DFT results

According to PBEsol on HSE06 geometries, a Ti-on-La substitution (TiLa) in A-type La2O3 (charge 0, spin 1/2, about Cs symmetry, nucleus: La with 7 O at 2.34 to 2.77 Å, 3.44 Å from the atom with the most spin) (remark: hardly checked against measurements for such a metal; the isotropic part lacks core polarization) has an isotropic ¹³⁹La hyperfine coupling a of 37.2 MHz and an axial ¹³⁹La hyperfine coupling b (A∥ = a + 2b) of -0.45 MHz.